Simulation summary

r²SCAN with HSE06 band edges gives the point defect V(B) in monoclinic Na2BeB2O5 in C2/c (at the allowed chemical potentials that minimize its formation energy) a formation energy with Fermi level at valence band top (charge +2) of 1.15 eV, a formation energy with Fermi level at valence band top (charge +1) of 1.46 eV, a formation energy with Fermi level at valence band top (charge 0) of 3.92 eV, a formation energy with Fermi level at valence band top (charge -1) of 7.10 eV, a formation energy with Fermi level at valence band top (charge -2) of 11.29 eV and a formation energy with Fermi level at valence band top (charge -3) of 16.23 eV.
r²SCAN with HSE06 band edges predicts that interstitial F in YF3 in P-3c1 (in the growth that favours it most) has a formation energy with Fermi level at valence band top (charge +1) of 1.51 eV, a formation energy with Fermi level at valence band top (charge 0) of 2.33 eV and a formation energy with Fermi level at valence band top (charge -1) of 4.68 eV.
r²SCAN with HSE06 band edges gives the point defect V(Sn) in tetragonal Zn2SnSiP4 in I-4 (at the allowed chemical potentials that minimize its formation energy) (remark: further charges may be stable) a formation energy with Fermi level at valence band top (charge -4) of 9.41 eV.
r²SCAN+rVV10 with HSE06 band edges predicts that interstitial S in 3R-WS2 in R3m (in the growth that favours it most) has a formation energy with Fermi level at valence band top (charge +1) of 3.72 eV, a formation energy with Fermi level at valence band top (charge 0) of 3.43 eV and a formation energy with Fermi level at valence band top (charge -2) of 7.37 eV.
r²SCAN+rVV10 with HSE06 band edges gives the point defect Co(As) in monoclinic As2Se2S in C2/m (4i site at (0.29, 0, 0.87), under the growth conditions most favorable for the defect) (remark: further charges may be stable) a formation energy with Fermi level at valence band top (charge +4) of 1.24 eV, a formation energy with Fermi level at valence band top (charge +2) of 1.12 eV, a formation energy with Fermi level at valence band top (charge +1) of 0.91 eV, a formation energy with Fermi level at valence band top (charge 0) of 0.30 eV, a formation energy with Fermi level at valence band top (charge -1) of 1.00 eV and a formation energy with Fermi level at valence band top (charge -2) of 1.91 eV.
r²SCAN+rVV10 with HSE06 band edges gives the point defect As(Te) in orthorhombic Cs2Te2 in Pbam (at the allowed chemical potentials that minimize its formation energy) a formation energy with Fermi level at valence band top (charge +1) of 0.74 eV, a formation energy with Fermi level at valence band top (charge 0) of 0.84 eV and a formation energy with Fermi level at valence band top (charge -1) of 1.77 eV.
r²SCAN+rVV10 with HSE06 band edges gives the point defect Cl(i) in cubic Ca3AsCl3 in Pm-3m (at the allowed chemical potentials that minimize its formation energy) (remark: further charges may be stable) a formation energy with Fermi level at valence band top (charge 0) of 1.88 eV and a formation energy with Fermi level at valence band top (charge -1) of 2.28 eV.
r²SCAN with HSE06 band edges gives the point defect Ti(i) in monoclinic Lu2Ti4O11 in C2/c (at the allowed chemical potentials that minimize its formation energy) (remark: further charges may be stable) a formation energy with Fermi level at valence band top (charge +4) of -13.09 eV, a formation energy with Fermi level at valence band top (charge +3) of -9.72 eV, a formation energy with Fermi level at valence band top (charge +2) of -6.11 eV, a formation energy with Fermi level at valence band top (charge +1) of -1.81 eV, a formation energy with Fermi level at valence band top (charge 0) of 2.20 eV and a formation energy with Fermi level at valence band top (charge -1) of 6.34 eV.